First-principles data

rev-vdW-DF2//r2SCAN+rVV10 gives the reaction O-H* + B(OMe)3 → O-B(OMe)2* + MeOH (first ligand exchange) on α-cristobalite SiO2(101) with 4.9 single silanols per nm² (1.63 nm² cell) (remark: r2SCAN+rVV10 missed its lab check on barriers) an activation energy from the adsorbed state of 0.98 eV, a saddle-point energy relative to the reactant asymptote of 0.14 eV, a backward activation energy from the adsorbed product complex of 0.86 eV and an effective activation barrier E_eff (maximum height of any state above any preceding state, desorption included) of 0.98 eV.